[M11] Ca2SnS3 (P-3m1): calculated band-gap energy = 6.41 eV
[LDA] BeHgGe2As4 (I-42m): calculated band-gap energy = 0.00 eV
[sX-LDA] Ca2NBr (calcium nitride bromide) (R-3m): calculated band-gap energy = 3.17 eV
[AM05] NaLi2AsBr6 (R-3): calculated band-gap energy = 3.09 eV
[HISS+SOC] Rb2AuH5 (I4mm): calculated band-gap energy = 2.91 eV
[rev-vdW-DF2] ScAlNAs (R3m), on the lattice of GaAlNAs: calculated band-gap energy = 0.00 eV
[r2SCAN+rVV10] Sc2MnOs2Sn (P-3m1): calculated band-gap energy = 0.00 eV
[r2SCAN] HfTa2Nb2 (C2/m): calculated band-gap energy = 0.00 eV